GGA-PBEsol run on Mg2SO [P4/mmm], -0.5% biaxial strain in the (001) plane finished: energy relative to the unstrained cell = 0.531 meV/atom, mean in-plane stress, positive in tension = -1.125 GPa
HSE06 hybrid DFT run on indium monoarsenide, -2% biaxial strain in the (001) plane (remark: doubtful: it includes the strain energy of another functional's geometry) finished: energy relative to the unstrained cell = 7.784 meV/atom
MACE-MPA-0 (machine-learned potential) run on indium aluminum nitride InAlN2 [No. 156], +1% uniaxial strain along [0001] finished: energy relative to the unstrained cell = 1.232 meV/atom, uniaxial stress, positive in tension = 2.993 GPa
SevenNet-0 (machine-learned potential) run on calcium iron nitride Ca3FeN3 [No. 176], +1% biaxial strain in the (0001) plane finished: energy relative to the unstrained cell = 1.184 meV/atom, mean in-plane stress, positive in tension = 1.083 GPa
PET-OMat-S (machine-learned potential) run on W3GeSi5 [No. 8], -3% biaxial strain in the (010) plane, other dimensions held finished: energy relative to the unstrained cell = 47.18 meV/atom, mean in-plane stress, positive in tension = -19.78 GPa
GGA-PBEsol run on Ga3AlO6 [Cm], +1% uniaxial strain along [010] finished: energy relative to the unstrained cell = 0.820 meV/atom, uniaxial stress, positive in tension = 2.779 GPa
MACE-MPA-0 (machine-learned potential) run on intermetallic MoNi [No. 123], +0.8% biaxial strain in the (001) plane finished: energy relative to the unstrained cell = 1.728 meV/atom, mean in-plane stress, positive in tension = 2.576 GPa
GGA-PBE run on Cu12Sn2SiGe [No. 42], -3% biaxial strain in the (010) plane (remark: doubtful) finished: energy relative to the unstrained cell = 11.54 meV/atom
Tersoff (force field) run on SiGe [No. 166], +3% biaxial strain in the (10-10) plane finished: energy relative to the unstrained cell = 20.67 meV/atom, mean in-plane stress, positive in tension = 4.970 GPa
SevenNet-l3i5 (machine-learned potential) run on gallium aluminum oxide GaAlO3 [No. 8], +0.5% biaxial strain in the (001) plane finished: energy relative to the unstrained cell = 0.555 meV/atom, mean in-plane stress, positive in tension = 1.724 GPa
rigid-ion Morse (force field) run on magnesium nickel iron oxide MgNiFe4O8 [No. 160], +2.25% shear strain between [11-20] and [0001] finished: energy relative to the unstrained cell = 0.877 meV/atom, shear stress = 1.229 GPa
GFN1-xTB (tight binding) run on indium mononitride, +1.5% biaxial strain in the (0001) plane, other dimensions held finished: energy relative to the unstrained cell = 4.135 meV/atom, mean in-plane stress, positive in tension = 2.469 GPa
PBEsol+D3(BJ) run on trigonal Se [P3221], -0.75% uniaxial strain along [11-20] (remark: doubtful: it relaxed to a cell whose proportions differ from the given one's by over 8%) finished: energy relative to the unstrained cell = 0.264 meV/atom, uniaxial stress, positive in tension = -0.296 GPa
SevenNet-0 (machine-learned potential) run on δ-tungsten mononitride, -0.8% uniaxial strain along [1-100] finished: energy relative to the unstrained cell = 0.666 meV/atom, uniaxial stress, positive in tension = -2.584 GPa
GGA-PBEsol run on GaBP2 [No. 115], -3% biaxial strain in the (001) plane finished: energy relative to the unstrained cell = 20.41 meV/atom, mean in-plane stress, positive in tension = -7.378 GPa
MACE-MPA-0 (machine-learned potential) run on molybdenum iron boride MoFeB8 [No. 12], -2.25% uniaxial strain along [010] finished: energy relative to the unstrained cell = 5.025 meV/atom, uniaxial stress, positive in tension = -8.990 GPa
GGA-PBE run on In3GaAs2Sb2 [P-4m2], +1.5% biaxial strain in the (001) plane, other dimensions held finished: energy relative to the unstrained cell = 4.101 meV/atom, mean in-plane stress, positive in tension = 1.383 GPa
GGA-PBE run on hexagonal dilithium peroxide, -0.8% uniaxial strain along [11-20] finished: energy relative to the unstrained cell = 0.317 meV/atom, uniaxial stress, positive in tension = -1.159 GPa
GGA-PBEsol run on tellurium [No. 221], +4.5% shear strain between [110] and [001] (remark: doubtful) finished: energy relative to the unstrained cell = 0.585 meV/atom
GGA-PBE run on zinc blende ZnS [No. 216], +3% biaxial strain in the (001) plane finished: energy relative to the unstrained cell = 8.000 meV/atom, mean in-plane stress, positive in tension = 2.385 GPa
GGA-PBE run on cesium tin chloride CsSn2Cl5 [No. 140], +2% biaxial strain in the (001) plane, other dimensions held finished: energy relative to the unstrained cell = 1.631 meV/atom, mean in-plane stress, positive in tension = 0.489 GPa
GGA-PBEsol run on barium strontium zirconium oxide BaSrZr2O6 [No. 225], +2.25% shear strain between [110] and [001] finished: energy relative to the unstrained cell = 1.877 meV/atom, shear stress = 1.860 GPa
PET-MAD-S 1.6 (machine-learned potential) run on hexagonal Ag2O [P-3m1], +3% biaxial strain in the (0001) plane finished: energy relative to the unstrained cell = 6.136 meV/atom, mean in-plane stress, positive in tension = 2.170 GPa
MACE-MPA-0 (machine-learned potential) run on scandium monogermanide [No. 63], -1% biaxial strain in the (100) plane finished: energy relative to the unstrained cell = 2.176 meV/atom, mean in-plane stress, positive in tension = -1.856 GPa